Simulation summary

compound	space group	system	functional	remark	result
beta-N4Si3	-	interstitial boron atom	DD-RSH-CAM	a lower state may be missing; the guest may have taken a host atom's site; this method missed its lab check	charge-state transition level (3−/4−) referenced to the VBM 5.75 eV; charge-state transition level (3−/4−) under the CBM 1.12 eV
reaction of MoHCl3 with H2 to form MoH2Cl2 and HCl in the gas phase	-	-	transition-state theory with Eckart tunneling on CCSD(T)//ωB97X-D3(BJ)	the same calculation in ωB97M-V missed its lab check on rates; its basis overbinds saddles with such heavy atoms, so the barrier is probably too low	log10 k_HPL at 100 °C (k in cm³/molecule/s) -30.3; log10 k_HPL at 200 °C (k in cm³/molecule/s) -26.3; log10 k_HPL at 300 °C (k in cm³/molecule/s) -23.7; log10 k_HPL at 400 °C (k in cm³/molecule/s) -21.8
AlN(0001) surface with three F atoms per four surface Al atoms	-	Br atom (bonded to Al of the surface; accepting an H bond from F) of reacted HBr (split into Br (on Al) and H (on F)), coverage 1.00 per nm²	r2SCAN ΔSCF on r2SCAN+rVV10 geometries	its lab check passed, but had no case like this; the slab has an unscreened polarization field; the slab's own field lowers the top's lines by roughly 0.55 eV against the substrate's; other products may be lower	Br 3d5/2 binding energy (referenced to the vacuum level of the adsorbate-free surface, calibrated to one measured line) 75.86 eV
the reaction Rh(hfac)(CO)2* → Rh(CO)2* + hfac* on Rh(211) precovered with 5.6 Al per nm²	-	1.78 nm² cell, hfac: hexafluoroacetylacetonate	optB88-vdW//rev-vdW-DF2	the same calculation in rev-vdW-DF2 missed its lab check on clean surfaces' barriers; it may split as it lands; DFT didn't follow the whole path	forward activation barrier from the adsorbed reactant 2.09 eV
amorphous In-Zn-O with In:Zn = 2:1	-	O atom (bonded to 3 In and 1 Zn at 1.94 to 2.20 Å), defect-free, quenched sample 6	r2SCAN with semicore states	such values missed their lab check; a learned potential made the glass	C_Q (e²qQ/h) of ¹⁷O 2.25 MHz
Mo(C6H6) on the (321) surface of molybdenum precovered with 16.2 oxygen atoms per nm²	-	1.11 nm² cell	optB88-vdW//rev-vdW-DF2	the same calculation in rev-vdW-DF2 missed its lab check on clean surfaces; an adsorbed state may be short-lived	formation energy E_f with respect to solid molybdenum and gaseous CH4 and H2 4.73 eV
MoI4 adsorbed on Si-terminated tetragonal MoSi2(112) precovered with 19.4 Mo per nm²	-	1.24 nm² cell	optB88-vdW//rev-vdW-DF2	the same calculation in rev-vdW-DF2 missed its lab check on clean surfaces; the surface itself rearranges; the layer rearranges into a lower form than its reference; an adsorbed state may be short-lived; it may split as it lands	adsorption energy ΔE_ads (exothermic negative) -8.51 eV
MgO	Fm-3m	interstitial H, net spin 0 μB at charge +1 and 1 μB at charge 0	HISS	one charge is never the lowest (negative U); one vibration describes it poorly; such values missed their lab check	Huang–Rhys factor in charge state +1, starting from the geometry of charge state 0 23; effective phonon energy ħΩ in charge state +1, along the +1/0 configuration coordinate 222 meV; effective phonon energy ħΩ in charge state 0, along the +1/0 configuration coordinate 67 meV; free-to-bound emission linewidth at 0 K (hole capture in charge state 0) 0.68 eV
amorphous InGaZnO4 (cooled at 270 K/ps)	-	Ga atom (neighbours O at 1.87, 1.87 and 1.91 Å; H at 1.51 Å; nearest metal In at 2.96 Å; 1.51 Å from the defect) at an O vacancy with one H 4.0 Å away (charge -1; as H on metal; the missing O was bonded to 2 In and 1 Ga; the metals nearest to the vacant site are Zn at 1.7 Å, In at 2.0 Å, In at 2.5 Å, Zn at 3.0 Å and Ga at 3.5 Å)	HSE06 ΔSCF on r2SCAN geometries	not checked against measurements; a learned potential made the glass; it may ionize in a larger cell; metals trap two of the electrons, and in HSE06 such forms are almost never as stable as charge +1; without the cell's charged background, about 0.2 eV higher per unit of positive charge	Ga 2p core-level binding energy shift relative to the Ga average in the defect-free film -0.24 eV
alpha-cristobalite SiO2 (101) surface carrying 4.9 × 10¹⁴ single silanols/cm²	-	band of the O-H stretch of hydrogen-bonded OH bonded to Hf and Si (one mode per cell) at the reacting site after the step O-HfI3* + H → O-HfI2* + HI (earlier: HfI4 binds at O-H and loses I as HI), 1.6 nm² cell	r2SCAN+rVV10	such values missed their lab check in r2SCAN+rVV10; the product may have lower forms	harmonic wavenumber 3538 cm⁻¹; harmonic frequency with H replaced by D 2577 cm⁻¹
amorphous In-Zn-O with In:Zn = 1:5	-	O atom (bonded to 1 In and 3 Zn; 3.98 Å from the defect) at an O vacancy holding one H (charge +1; as H on metal; the missing O was bonded to 2 In and 1 Zn; nearest metals Zn at 2.0 Å, In at 2.1 Å, In at 2.5 Å, Zn at 2.8 Å and Zn at 3.2 Å)	HSE06 on r2SCAN geometries	such values missed their lab check; a learned potential made the glass	C_Q (e²qQ/h) of ¹⁷O -3.82 MHz
Si(100)-(2×1), with one F on each dimer atom	-	etch step (*Si)2SiF2 + Cl2(g) → (*Si)SiClF2 + *SiCl (Cl2 breaking the Si-Si back bond; once the site has reacted with 1 F2), 1.18 nm² cell	HSE06-D3(BJ)//r2SCAN+rVV10	not checked against measurements	initial-state adsorption energy Ead (negative for binding) -0.22 eV; energy change on forming the product from the separated reactants at the most favourable site identified -2.70 eV
missing O atom near the interface of amorphous La2O3 with amorphous SiO2	-	6.1 Å into the amorphous La2O3 from interface 1, at a site bonded to 4 La	HISS	one site in one model; a nearby site is lower; a lower state of another sort isn't counted; includes a wider rearrangement of the stack; not converged with the cell's size; a lower structure may be missing; the same calculation in HSE06 missed its lab check	effective U for charge state +1 0.68 eV
vacancy-compensated Sr-doped Hf0.5Zr0.5O2 in the antipolar Pbca structure, 3.12% Sr on cation sites, 1.56% V_O on O sites	-	clamped to the polar phase's (001) plane at -3% biaxial strain, in its own lowest orientation, one quasi-random Zr16Hf15SrO63 cell	r2SCAN+rVV10	not checked against measurements	min(apc, bpc, cpc) 4.895 Å; intermediate edge length of the pseudocubic cell 5.104 Å; pseudocubic long-axis length 5.302 Å
a free-standing (100) film of 8 cation layers cut from polar orthorhombic (Pmn21) HfO2	-	indexed on a 3.4 × 5.1 × 3.8 Å cell, with 2 H2O taken up on each face per 39 Å² cell	one-shot HSE06 on r2SCAN+rVV10 orbitals and geometries	this method missed its lab check; sensitive to the arrangement of H; the k-mesh can miss a band edge	average bulk-referenced IP of the two surfaces 7.67 eV
monoclinic O2Zr	P2_1/c	nickel substituting for zirconium, charge +1, spin 1/2, about C1 symmetry, nucleus: Zr with 7 O at 2.04 to 2.26 Å, 4.23 Å from the atom with the most spin	HSE06	not checked against measurements; a lower, rearranged state exists	⁹¹Zr quadrupole coupling constant CQ -30.2 MHz; electric field gradient asymmetry parameter 0.59
Br atom transfer from adsorbed MoOBr to the Si-terminated Mo5Si3(110) surface, leaving MoO*	-	-	rev-vdW-DF2	this method puts whole depositions too far uphill	reaction energy for separately adsorbed reactants and products 0.21 eV
zinc-blende AsGa	F-43m	complex formed by nitrogen substituting for arsenic and zinc substituting for gallium, charge -1, C3v symmetry, atom: the defect's N, with 3 Ga and 1 Zn as neighbours	r2SCAN	-	largest principal self-force constant with all other atoms frozen 11.8 eV/Å²; middle eigenvalue of the on-site force-constant matrix with all other atoms held fixed 11.8 eV/Å²; minimum principal value of the onsite force-constant tensor Φii (all other atoms clamped) 8.73 eV/Å²
ScF3 in its bulk form	Pm-3m	etch reaction ScF3(s) + 3 CH3COOH(g) → Sc(CH3COO)3(g) + 3 HF(g)	r2SCAN+rVV10	-	overall reaction energy per atom removed 3.17 eV
monoclinic Al7InN8	Cm	lead substituting for aluminum, an ordered alloy, on the 2a site with 4 N neighbours at a mean 1.91 Å	r2SCAN with HSE06 band edges	this method missed its lab check on levels	zero-phonon energy for hole capture at a centre of charge 0 2.95 eV; reorganisation energy λ for hole capture by a centre of charge 0 0.82 eV; average phonon energy ⟨ħω⟩ for hole trapping at a defect of charge 0 68 meV; lower bound on the Huang–Rhys factor S for hole capture in charge state 0 12.1; classical NMP hole-capture barrier (initial charge state 0) 1.37 eV; free-to-bound emission linewidth at 300 K (hole capture in charge state 0) 0.60 eV
cubic Al3Sc	Pm-3m	L12 structure, in compression along [111], other stresses relaxed	r2SCAN	past the first instability in r2SCAN	ρv² of the softest acoustic phonon as q → 0 (compressive strain ε = 14%) 32.7 GPa; ρv² of the softest acoustic phonon as q → 0 (compressive strain ε = 16%) 18.7 GPa; ρv² of the softest acoustic phonon as q → 0 (compressive strain ε = 18%) 5.0 GPa
amorphous In-Ga-O with In:Ga = 1:5	-	O atom (bonded to 3 Ga; 2.95 Å from the defect) at an O vacancy (charge +2; the missing O was bonded to 1 In and 2 Ga; nearest metals Ga at 2.4 Å, Ga at 2.6 Å, In at 2.6 Å, In at 3.0 Å and Ga at 3.1 Å)	r2SCAN	such values missed their lab check; a learned potential made the glass; includes a lasting rearrangement of the glass	C_Q (e²qQ/h) of ¹⁷O 6.09 MHz; quadrupolar asymmetry parameter ηQ 0.33
Si-rich hydrogenated amorphous silicon nitride (a-SiN:H, 13 at.% H, Si52N56H16 supercell)	-	reaction Si-H + HBr → Si-Br + H2 of one molecule with one Si-H bond, at one 1.48 Å bond picked as typical, with the attacked Si bonded to 1 H, 2 N and 1 Si, and the leaving H to 1 Si	rev-vdW-DF2 on r2SCAN+rVV10 geometries	barely checked against measurements; the glass is a bond-switching model; other bonds change too; probably about 0.2 eV too low, to judge by coupled cluster on molecules; the highest of 3 saddles; the molecule is no longer intact at the start; a higher saddle may lie on the way	activation energy Ea from the lowest-energy pre-reaction state at the bond 1.86 eV
short-circuited capacitor of orthorhombic Pca2_1 Hf0.5Zr0.5O2(001) with HfN(001) electrodes	-	8 cation planes thick, ordered alloy, rock-salt HfN strained to fit the film, abrupt single-domain model, polarization counted from cubic fluorite	r2SCAN+rVV10	the same calculation in HSE06 missed its lab check; the film became distorted at an interface	Schottky barrier for electrons ΦBn (P away from the contact) 1.97 eV; electron barrier height for polarization directed toward the interface 0.98 eV; hole Schottky barrier height with polarization pointing away from the interface 2.63 eV; hole Schottky barrier height with polarization pointing toward the interface 3.62 eV
hydroxylated (111)-oriented slab of bixbyite In2O3 with 3.4 bridged OH groups per nm²	-	surface In atom (bonded to 5 O, and to O of the adsorbate; 1.4 Å below the adsorbate-free surface's top heavy atom; one of 2 alike) beside reacted HCOOH (split into CHO2 (on In) and H (on O)), coverage 0.56 per nm²	r2SCAN on r2SCAN+rVV10 geometries	other products may be lower	ground-state q_Bader(In) 1.96 e; final-state Bader charge of In, including the core-hole charge 2.39 e
gaseous HfBr	-	name: hafnium monobromide	binary-encounter-Bethe (BEB) theory on Hartree-Fock orbitals with an ωB97M-V threshold	not checked against measurements; its ionization threshold is unsure	ionization rate constant Kiz for Maxwellian electrons at Te = 2 eV 1.6e-15 m³/s; ionization rate constant Kiz for Maxwellian electrons at Te = 3 eV 7.8e-15 m³/s
reaction SiH3CH3* → CH3* + SiH3* on Si-terminated Mo3Si(110) precovered with 3.0 CO per nm²	-	1.35 nm² cell	harmonic transition-state theory on rev-vdW-DF2	this method missed its lab check on clean surfaces' barriers	log10(kf/s⁻¹) at 200 °C 3.4; log10(kf/s⁻¹) at 300 °C 5.0; log10(kf/s⁻¹) at 400 °C 6.1; lg(k_rev/s⁻¹) at 300 °C, site-normalised, unit coverages 5.5; log10 γ (reaction probability per gas-phase collision with the surface, no blocking by the layer, 300 °C) -0.2
surface dissociation step SiHI* + * → SiH* + I* on Co/Si-terminated CoSi2(110)	-	-	harmonic transition-state theory on RPBE//rev-vdW-DF2	-	log10(kf/s⁻¹) at 200 °C 11.9; log10(kf/s⁻¹) at 300 °C 12.0; log10(kf/s⁻¹) at 400 °C 12.1; lg(k_rev/s⁻¹) at 300 °C, site-normalised, unit coverages 5.5
hydroxylated rutile SnO2(110) with 4.7 terminal and 4.7 bridging OH groups per nm²	-	reaction OH* + H2O2 → OOH* + H2O (surface group's replacement), 1.29 nm² cell	RPBE//r2SCAN+rVV10	not checked against measurements; sensitive to the slab's thickness	pre-reaction adsorption energy, negative when bound -0.14 eV; ΔE_rxn from the separated reactants to the separated products 0.26 eV; energy change from the separated reactants to the separated products, at the energetically preferred site found -0.01 eV; reaction energy ΔE, separated reactants → adsorbed products (before desorption) 0.03 eV; ΔE_des of the gaseous product 0.23 eV
a regular Si-O bond near the interface of SiO2 on 4H-SiC(11-20)	-	0.2 Å into the 4H-SiC from interface 1, total charge 0, reaction: Si-O + H2O → Si-OH + H-O	r2SCAN	one path at one site in one model; may include a change elsewhere in the stack; not checked against measurements	Ea,fwd 3.48 eV
hexagonal NNb	P-6m2	rhenium diffusion by exchange with a vacancy, on Nb's site, paired with a vacancy of Nb, rich limits set by the pure elements or spontaneous vacancies, ignoring other compounds	r2SCAN	this method missed its lab check; diffusion in real samples may be far faster	diffusion activation energy at the equilibrium vacancy concentration under Nb-rich conditions 6.69 eV; diffusion activation energy at the equilibrium vacancy concentration under N-rich conditions 4.04 eV
Si in place of Al paired with C in place of N at the 180° domain wall on (11-20) in wurtzite AlN	-	the armchair inversion boundary, charge 0, defect at (0.333, 0.667, 0) and (0.333, 0.667, -0.5) of the non-polar parent's cell, one defect per 107 Å² of wall	r2SCAN+rVV10	-	distance from Si to its nearest bonded neighbor at the lowest-energy domain-wall site 1.78 Å; Si Bader charge at the energetically favoured wall site 3.09 e; distance from C to its nearest bonded neighbor at the lowest-energy domain-wall site 1.78 Å; C Bader charge at the energetically favoured wall site -3.06 e; d_min(Si) in the preferred domain 1.79 Å; Bader atomic charge of Si in the domain where it is most stable 3.08 e